First-principles data

DFT-PBEsol predicts that TiNbPd4 (C2/m) (on the lattice of TiVPd4) has a DOS within ~0.2 eV of E$_{F}$ of 0.719 states/eV per atom, a G$_{VRH}$ of 85.41 GPa, an aggregate Young's modulus Y (VRH) of 230.8 GPa, a Hill-averaged Poisson ratio of 0.351, an aggregate compressional wave velocity V$_{P}$ of 5.821 km/s and an isotropic aggregate V$_{S}$ of 2.789 km/s. MS2 gives MnAu$_{2}$Sn (No. 225) (-0.75% uniaxial strain along [111]) a DOS within ~0.2 eV of E$_{F}$ of 0.263 states/eV per atom, a Fermi velocity averaged over the Fermi surface of 9.002 10⁵ m/s, a spin polarization around the Fermi energy of -30.46 %, a maximum local spin moment of 3.981 μ_B, an energy relative to the unstrained structure of 0.287 meV atom⁻¹ and an applied uniaxial stress (σ > 0 for tension) of -0.777 GPa. vdW-DF-cx gives Rb$_{2}$NbBr$_{2}$I$_{4}$ (No. 12) (+1.5% uniaxial strain along [100]) a DOS within ~0.2 eV of E$_{F}$ of 0.992 states/eV per atom. OFR2 gives Bi$_{2}$GeN (No. 194) (on the lattice of Sc2GeN) a DOS within ~0.2 eV of E$_{F}$ of 0.409 states/eV per atom. DFT (LDA) predicts that ordered TiIn$_{0.8}$Ga$_{0.2}$ (No. 123) (+3% uniaxial strain along [110], other dimensions held) has a DOS within ~0.2 eV of E$_{F}$ of 0.905 states/eV per atom. DFT (r2SCAN) gives NiTaF$_{6}$ (No. 225) a DOS within ~0.2 eV of E$_{F}$ of 1.487 states/eV per atom, a spin polarization around the Fermi energy of 29.68 % and a maximum local spin moment of 1.439 μ_B. DFT-PBEsol gives AgTeS$_{2}$ (No. 31) (remark: doubtful: the average over energy may be far from the value at the Fermi level itself, and can even change the other way) a DOS within ~0.2 eV of E$_{F}$ of 0.241 states/eV per atom. AM05 predicts that Fe$_{4}$RhPd$_{2}$Ni (No. 123) has a DOS within ~0.2 eV of E$_{F}$ of 0.864 states/eV per atom, a spin polarization around the Fermi energy of -28.01 % and a maximum local spin moment of 2.752 μ_B. DFT (LDA) predicts that TaRuCo$_{2}$ (No. 139) (+1.6% biaxial strain in the (001) plane) has a DOS within ~0.2 eV of E$_{F}$ of 0.958 states/eV per atom and a Fermi velocity averaged over the Fermi surface of 2.668 10⁵ m/s. DFT-PBEsol predicts that Hf2FeIr2CoGa2 (P-4m2) has a DOS within ~0.2 eV of E$_{F}$ of 0.337 states/eV per atom, a spin polarization around the Fermi energy of -5.92 %, a G$_{VRH}$ of 75.31 GPa, an aggregate Young's modulus Y (VRH) of 202.1 GPa, a second-order elastic constant C$_{11}$ of 328.9 GPa and a second-order elastic constant C$_{12}$ of 128.2 GPa. LAK predicts that NbCr$_{4}$Mo$_{2}$ (No. 166) has a DOS within ~0.2 eV of E$_{F}$ of 0.556 states/eV per atom. DFT (r2SCAN) predicts that SrPtCd$_{6}$ (No. 123) has a DOS within ~0.2 eV of E$_{F}$ of 0.468 states/eV per atom. r2SCAN+rVV10 gives Ta$_{5}$Cu (No. 123) a DOS within ~0.2 eV of E$_{F}$ of 1.008 states/eV per atom. OFR2 gives TiAgSi$_{2}$ (No. 129) (on the lattice of HfAgSi2) a DOS within ~0.2 eV of E$_{F}$ of 0.534 states/eV per atom. M06-SX gives ZnGa6Al (P4/mmm) (at 10 GPa) a DOS within ~0.2 eV of E$_{F}$ of 0.254 states/eV per atom. PBEsol+SOC gives Ca3NdPd4 (P4/mmm) a DOS within ~0.2 eV of E$_{F}$ of 1.064 states/eV per atom, a maximum local spin moment of 3.022 μ_B and a largest orbital moment magnitude on any atom of 2.059 μ_B. DFT (LDA) gives TiCoCuZn (No. 216) a DOS within ~0.2 eV of E$_{F}$ of 0.882 states/eV per atom, a Fermi velocity averaged over the Fermi surface of 2.828 10⁵ m/s and a maximum local spin moment of 0.000 μ_B. rSCAN predicts that Mo$_{4}$NiGaC$_{2}$ (No. 187) has a DOS within ~0.2 eV of E$_{F}$ of 0.775 states/eV per atom. hybrid DFT (HSE06) gives Au$_{5}$Pt (No. 189) a DOS within ~0.2 eV of E$_{F}$ of 0.270 states/eV per atom. DFT-PBEsol predicts that SrNbB$_{4}$ (No. 191) has a DOS within ~0.2 eV of E$_{F}$ of 0.302 states/eV per atom, a G$_{VRH}$ of 172.8 GPa, an aggregate Young's modulus Y (VRH) of 393.9 GPa, a second-order elastic constant C$_{11}$ of 459.2 GPa, a second-order elastic constant C$_{12}$ of 47.88 GPa and a second-order elastic constant C$_{13}$ of 68.92 GPa. r2SCAN+rVV10 predicts that IrSnTe$_{4}$ (No. 10) has a DOS within ~0.2 eV of E$_{F}$ of 0.345 states/eV per atom, a G$_{VRH}$ of 27.73 GPa, an aggregate Young's modulus Y (VRH) of 70.69 GPa, a Hill-averaged Poisson ratio of 0.275, an aggregate compressional wave velocity V$_{P}$ of 3.273 km/s and an isotropic aggregate V$_{S}$ of 1.824 km/s. r2SCAN+rVV10 gives Hf$_{2}$CrIr (No. 123) a DOS within ~0.2 eV of E$_{F}$ of 0.563 states/eV per atom, a Fermi velocity averaged over the Fermi surface of 3.680 10⁵ m/s, a spin polarization around the Fermi energy of -53.37 % and a maximum local spin moment of 1.706 μ_B. hybrid DFT (HSE06) predicts that ZrPd5Ga (P4/mmm) has a DOS within ~0.2 eV of E$_{F}$ of 0.144 states/eV per atom, a G$_{VRH}$ of 64.54 GPa, an aggregate Young's modulus Y (VRH) of 171.1 GPa, a second-order elastic constant C$_{11}$ of 226.5 GPa, a second-order elastic constant C$_{12}$ of 126.3 GPa and a second-order elastic constant C$_{13}$ of 136.0 GPa. DFT-PBEsol gives GdMn$_{2}$Si$_{2}$ (No. 139) (+0.8% biaxial strain in the (001) plane) a DOS within ~0.2 eV of E$_{F}$ of 0.546 states/eV per atom, a spin polarization around the Fermi energy of -11.52 %, a maximum local spin moment of 6.767 μ_B, an energy relative to the unstrained structure of 1.438 meV atom⁻¹ and a mean in-plane stress σ$_{∥}$ (positive = tensile) of 1.863 GPa. DFT (r2SCAN) predicts that AsAl$_{3}$N$_{2}$P$_{2}$ (No. 156) has a DOS within ~0.2 eV of E$_{F}$ of 0.284 states/eV per atom. hybrid DFT (HSE06) predicts that BaPbCoGe$_{2}$ (No. 107) has a DOS within ~0.2 eV of E$_{F}$ of 0.349 states/eV per atom, a G$_{VRH}$ of 34.03 GPa, an aggregate Young's modulus Y (VRH) of 88.08 GPa, a second-order elastic constant C$_{11}$ of 122.3 GPa, a second-order elastic constant C$_{12}$ of 44.08 GPa and a second-order elastic constant C$_{13}$ of 46.96 GPa. MVS gives RhLiZnGa (No. 6) a DOS within ~0.2 eV of E$_{F}$ of 0.269 states/eV per atom. rev-vdW-DF2 gives VS2 (R3m) (at 0.5 GPa) a DOS within ~0.2 eV of E$_{F}$ of 0.670 states/eV per atom, a Fermi velocity averaged over the Fermi surface of 1.987 10⁵ m/s, a spin polarization around the Fermi energy of -35.02 % and a maximum local spin moment of 0.616 μ_B. rMS-RPBEl gives Zr$_{2}$Te (No. 63) (-1.5% biaxial strain in the (010) plane) a DOS within ~0.2 eV of E$_{F}$ of 0.648 states/eV per atom. optB86b-vdW gives YFeIrSi$_{2}$ (No. 119) (+2% biaxial strain in the (001) plane, other dimensions held) a DOS within ~0.2 eV of E$_{F}$ of 0.430 states/eV per atom. DFT (LDA) predicts that Ti$_{2}$InN MAX phase has a DOS within ~0.2 eV of E$_{F}$ of 0.559 states/eV per atom. BEEF-vdW gives BaPtN (No. 131) a DOS within ~0.2 eV of E$_{F}$ of 0.328 states/eV per atom.